Calculated properties

amorphous InGaZnO4 (cooled at 270 K/ps), O atom (bonded to 1 In, 1 Ga and 1 Zn; 3.41 Å from the defect) at an O vacancy (charge 0; the missing O was bonded to 1 In, 1 Ga and 1 Zn; nearest metals Ga at 1.6 Å, In at 2.4 Å, Zn at 2.5 Å, Zn at 2.8 Å and In at 3.0 Å) | DFT (r2SCAN) (remark: such values missed their lab check; a learned potential made the glass; it may ionize in a larger cell) | ¹⁷O quadrupole coupling constant (C_Q) 4.99 MHz | η_Q 0.13